| Formula | Space group | Functional | Remark | Highest optical phonon frequency at Γ [1/cm] |
|---|---|---|---|---|
| rhombohedral NaGeP | R3m | SevenNet-l3i5+D3(BJ) (machine-learned potential) | without LO-TO splitting | 377 |